Task: estimate the r2SCAN meta-GGA result for tetragonal ordered Zn2Se0.5S0.5Po (I-4, #82).
Answer: average volume per atom 26 Å^3/atom

Task: estimate the GGA-PBEsol result for monoclinic Fe2CoMn3 (P2/m, #10) (remark: not the ground state; doubtful).
Answer: enthalpy of formation 0.0 eV/atom

Task: estimate the r2SCAN meta-GGA result for trigonal CsRbTeF6 (P3, #143) ((0001) plane strained biaxially by -1%) (remark: without LO-TO splitting).
Answer: highest Γ-point phonon frequency 524 1/cm

Task: estimate the r2SCAN meta-GGA result for tetragonal Ag2ZnPbTe4 (I-42m, #121).
Answer: lowest zone-centre optic mode frequency (negative when imaginary) 32.39 1/cm

Task: estimate the r2SCAN meta-GGA result for tetragonal Fe6InSi (P4/mmm, #123) (remark: doubtful: it relaxed to a cell whose proportions differ from the given one's by over 8%).
Answer: electronic DOS in a window of about ±0.2 eV centered on the Fermi energy 0.506 states/eV per atom, spin polarization around the Fermi energy -34.24 %, G_VRH 51.68 GPa, Young's modulus E in the Hill approximation 139.7 GPa, C11 200.1 GPa and C12 145.7 GPa

Task: estimate the GGA-PBEsol result for orthorhombic ordered W0.5Mo0.5N (Amm2, #38).
Answer: enthalpy of formation -0.4 eV/atom

Q: What does LAK give for tetragonal Ti4AuCu (P4/mmm, #123) (remark: doubtful: it includes the strain energy of another functional's geometry)?
A: The enthalpy of formation is -0.2 eV/atom.

Task: estimate the HSE06 hybrid DFT result for orthorhombic PbGe2S2Se (Cmc21, #36).
Answer: enthalpy of formation -0.3 eV/atom

Task: estimate the r2SCAN-L result for tetragonal BaTiNiAs2 (I-4m2, #119).
Answer: average volume per atom 22 Å^3/atom

Task: estimate the SevenNet-0+D3(BJ) (machine-learned potential) result for rhombohedral HgIn4As4S (R3m, #160).
Answer: average volume per atom 28 Å^3/atom

Task: estimate the rVV10 result for Cu2Si2S3O3 (Pmm2).
Answer: enthalpy of formation -1.1 eV/atom

Task: estimate the PET-OMAD-S (machine-learned potential) result for orthorhombic Sc2Se3 (Immm, #71).
Answer: average volume per atom 23 Å^3/atom

Task: estimate the PET-OMat-S (machine-learned potential) result for Pt2Pd2Zn (Immm).
Answer: K0 180 GPa

Task: estimate the DFT-LDA result for monoclinic ordered Mg0.25Cd0.5Hg0.25S0.25Se0.75 (Pm, #6).
Answer: calculated bandgap energy 0.6 eV

Task: estimate the PET-OMat-S (machine-learned potential) result for Rb4Li4TeSe3 (I4mm).
Answer: enthalpy of formation -1.2 eV/atom

Q: What does HSE06 hybrid DFT give for MgTe2 (Pnnm)?
A: The calculated bandgap energy is 1.5 eV.